First-principles data

Q: What does PBE give for a (110)-oriented surface of tetragonal HfTiCN (#123) (9.0-Å-thick slab)?
A: The WF is 3.22 eV.